First-principles data

I41/amd Sn(110) on Fm-3m Fe3Al(100) | r²SCAN+rVV10 | work of separation W_sep 2.72 J/m2 | shortest interfacial contact distance 2.66 angstrom | work function difference (Sn minus Fe3Al) 0.51 eV